Simulation summary

[DFT (r2SCAN)] (0 0 1)-oriented Pd2Pt3Ga surface [C2/m]: work function φ = 5.60 eV
[DFT (r2SCAN)] CaGa4 [C2/m], (010) surface: work function φ = 3.91 eV
[DFT (r2SCAN)] (0 0 1)-oriented Cu3Te2 surface [P4/nmm]: work function φ = 4.94 eV
[DFT (PBE)] (1 1 0)-oriented LiPt surface [Pm-3m]: work function φ = 4.18 eV
[DFT (r2SCAN)] (1 0 0)-oriented LaPd2Ga surface [Pnma]: work function φ = 2.58 eV
[DFT (r2SCAN)] (0 0 1)-oriented Zr2Ni surface [Cmcm], without spin polarization: work function φ = 3.82 eV
[DFT (PBE)] (0 0 1)-oriented Ba3Al8 surface [I4/mmm]: work function φ = 2.06 eV
[DFT (r2SCAN)] (0 1 0)-oriented ScRuH surface [Pmma]: work function φ = 2.68 eV
[DFT (PBE)] BaAl2 [Fd-3m], (111) surface: work function φ = 1.74 eV
[DFT (PBE)] (2 1 1)-oriented Th2Ge surface [I4/mcm]: work function φ = 3.46 eV
[DFT (r2SCAN)] (0 0 1)-oriented Th2SbN2 surface [I4/mmm]: work function φ = 5.18 eV
[DFT (r2SCAN)] (1 0 1)-oriented BaAuGa surface [Pnma]: work function φ = 1.97 eV
[DFT (r2SCAN)] CaCuSb [P4/nmm], (001) surface: work function φ = 2.39 eV
[r2SCAN+rVV10] (1 3 0)-oriented BaGeH surface [Cmcm]: work function φ = 3.31 eV
[DFT (r2SCAN)] (0001)-oriented NiSi3As surface [P-3m1], without spin polarization: work function φ = 5.11 eV
[DFT (r2SCAN)] ThScGe [I4/mmm], (112) surface: work function φ = 3.49 eV